r2SCAN on HSE06 geometries run on 4H-SiC (P63mc), interstitial W, 4H polytype, charge +1, spin 1/2, about C3v symmetry finished: total spin population on the C atoms = 0.30 electrons, total spin population on the Si atoms = 0.18 electrons, total spin population on the W atoms = 0.52 electrons